At the r²SCAN level, Ta2MoMn (Fm-3m) shows a Ta 5d PDOS at E_F (states/eV/Ta atom) of 0.21, a Mo 4d PDOS at E_F (states/eV/Mo atom) of 0.30 and a Mn 3d PDOS at E_F (states/eV/Mn atom) of 0.54. According to r²SCAN, VRe (Pm-3m) has a V 3d PDOS at E_F (states/eV/V atom) of 0.35 and a Re 5d PDOS at E_F (states/eV/Re atom) of 0.39. According to r²SCAN, Mg3In2Sn (Cmmm) has an In 5s PDOS at E_F (states/eV/In atom) of 0.11, an In 5p PDOS at E_F (states/eV/In atom) of 0.40, a Sn 5s PDOS at E_F (states/eV/Sn atom) of 0.070 and a Sn 5p PDOS at E_F (states/eV/Sn atom) of 0.40. According to r²SCAN, TaCoRhCu (Pmmm) has a Ta 5d PDOS at E_F (states/eV/Ta atom) of 0.21, a Co 3d PDOS at E_F (states/eV/Co atom) of 0.18, a Rh 4d PDOS at E_F (states/eV/Rh atom) of 0.089 and a Cu 3d PDOS at E_F (states/eV/Cu atom) of 0.051. At the r²SCAN level, TaNbNiPd (P4mm) shows a Ta 5d PDOS at E_F (states/eV/Ta atom) of 0.51, a Nb 4d PDOS at E_F (states/eV/Nb atom) of 0.73, a Ni 3d PDOS at E_F (states/eV/Ni atom) of 0.25 and a Pd 4d PDOS at E_F (states/eV/Pd atom) of 0.16. According to r²SCAN, Zr10MnBi5 (I422) has a Zr 4d PDOS at E_F (states/eV/Zr atom) of 0.92, a Mn 3d PDOS at E_F (states/eV/Mn atom) of 0.63, a Bi 6s PDOS at E_F (states/eV/Bi atom) of 0.012 and a Bi 6p PDOS at E_F (states/eV/Bi atom) of 0.11. According to r²SCAN, LaYIn2 (Fm-3m) has a La 5d PDOS at E_F (states/eV/La atom) of 0.56, a La 4f PDOS at E_F (states/eV/La atom) of 0.092, an Y 4d PDOS at E_F (states/eV/Y atom) of 0.61, an In 5s PDOS at E_F (states/eV/In atom) of 0.050 and an In 5p PDOS at E_F (states/eV/In atom) of 0.22. At the r²SCAN level, Ti2Pd5 (C2/c) shows a Ti 3d PDOS at E_F (states/eV/Ti atom) of 1.36 and a Pd 4d PDOS at E_F (states/eV/Pd atom) of 0.24. According to r²SCAN, Sc7Ru3 (C2/m) has a Sc 3d PDOS at E_F (states/eV/Sc atom) of 0.77 and a Ru 4d PDOS at E_F (states/eV/Ru atom) of 0.34. According to r²SCAN, NbRh4Al5 (P4/mmm) has a Nb 4d PDOS at E_F (states/eV/Nb atom) of 0.73, a Rh 4d PDOS at E_F (states/eV/Rh atom) of 0.30 and an Al 3p PDOS at E_F (states/eV/Al atom) of 0.13. At the r²SCAN level, Pd2Au5Zn5 (C2/m) shows a Pd 4d PDOS at E_F (states/eV/Pd atom) of 0.16, an Au 5d PDOS at E_F (states/eV/Au atom) of 0.066 and a Zn 3d PDOS at E_F (states/eV/Zn atom) of 0.006. At the r²SCAN level, Au5CdAl2 (Immm) shows an Au 5d PDOS at E_F (states/eV/Au atom) of 0.079, a Cd 4d PDOS at E_F (states/eV/Cd atom) of 0.005 and an Al 3p PDOS at E_F (states/eV/Al atom) of 0.38.